Calculated properties

Within r2SCAN meta-GGA, mode I cleavage on (101) in SiO2 (space group P41212, no. 92) (α-cristobalite structure, cut between atomic planes 0.43 Å apart, with O outermost on both sides) is found to have a traction at a rigid opening displacement of 0.15 Å of 25.4 GPa, a traction at a rigid opening displacement of 0.3 Å of 35.6 GPa, a traction at a rigid opening displacement of 0.45 Å of 38.1 GPa, a traction at a rigid opening displacement of 0.6 Å of 36.7 GPa, a traction at a rigid opening displacement of 0.8 Å of 32.3 GPa and a traction at a rigid opening displacement of 1.05 Å of 25.8 GPa. Cleavage through a sheet of Cd on Ru sites in the (0001) plane of Ru (space group P63/mmc) (3.95 Cd per nm² or 1 per 4 primitive cells of the plane, neutral cell, cut between atomic planes 2.13 Å apart) was studied in r2SCAN meta-GGA (remark: r2SCAN probably overstates the clean faces' magnetism), where its traction at a rigid opening displacement of 2.2 Å equals 6.20 GPa. Within r2SCAN meta-GGA, cleavage fracture on a (111) plane decorated with Zr_Co substitutional defects in cobalt silicide (CoSi2) (space group Fm-3m, no. 225) (fluorite-type structure, 2.05 Zr per nm² or 1 per 4 primitive cells of the plane, neutral cell, cut between atomic planes 1.53 Å apart, with Si outermost on both sides) is found to have a traction at a rigid opening displacement of 0.25 Å of 24.3 GPa, a traction at a rigid opening displacement of 0.45 Å of 28.2 GPa, a traction at a rigid opening displacement of 0.65 Å of 25.6 GPa, a traction at a rigid opening displacement of 0.9 Å of 19.4 GPa, a traction at a rigid opening displacement of 1.4 Å of 7.90 GPa and a traction at a rigid opening displacement of 2.2 Å of 2.15 GPa. Within r2SCAN meta-GGA, mode I cleavage on (110) in strontium oxide (SrO) (space group Fm-3m, no. 225) (cut between atomic planes 1.82 Å apart, with Sr and O outermost on both sides) is found to have a traction at a rigid opening displacement of 1.05 Å of 15.0 GPa, a traction at a rigid opening displacement of 1.4 Å of 11.8 GPa, a traction at a rigid opening displacement of 1.9 Å of 7.50 GPa, a traction at a rigid opening displacement of 2.6 Å of 3.56 GPa and a traction at a rigid opening displacement of 3.6 Å of 1.13 GPa.